compound; symmetry; method; result
α-GeSe; -; r2SCAN+D4; "holes' least distance to the next band, among the states near their edge 0.62 eV; hole mass in the lightest direction 0.66 mₑ; hole mass in the heaviest direction 1.65 mₑ; holes' distance to the next band at their edge 0.96 eV; mean electron mass within the layers 1.01 mₑ"
TlCrO3; Pnma; r2SCAN+U; "holes' least distance to the next band, among the states near their edge 0.04 eV; hole mass in the lightest direction 2.33 mₑ; hole mass in the heaviest direction 4.80 mₑ; holes' distance to the next band at their edge 0.15 eV; distance from the electrons' edge to the other spin's 0.00 eV; distance from the holes' edge to the other spin's 0.00 eV"